Calculated properties

compound & case & method & remark & impurity segregation energy with respect to the substitutional position in bulk Mo (negative = attractive) [eV] \\
\hline
Cl-segregated Mo(001)/TiN(001) coincidence interface & solute on the most compressed Mo site, one per 0.79 nm², 8:9 cell match, 45° rotation, TiN strain -0.7% and -0.7% & DFT (r2SCAN) & not checked against measurements; an idealized interface, with no sites tried inside the TiN & -2.48 \\